{"formula": "Bi1 S1 Sb1 Te2", "sg": "No. 8", "xc": "PBE+D3(BJ)", "average volume per atom [Å³/atom]": 29.7}
{"formula": "C3 Ge1 Si2 Sn2", "sg": "No. 42", "xc": "DFT (PBE)", "E_f [eV atom⁻¹]": 0.49}